Sr$_{2}$RhIr$_{4}$B$_{4}$ (space group #69) by r2SCAN meta-GGA => α²F-weighted log-average phonon energy from r2SCAN 27.2 meV, defect-free London length λ$_{L}$ with the r2SCAN functional 78 nm, coherence length ξ of the defect-free superconductor calculated with the r2SCAN functional 36 nm, r2SCAN superconducting gap anisotropy on the Fermi surface 90 %, twice the first moment of the Eliashberg function α²F(ω) in r2SCAN 1101 meV²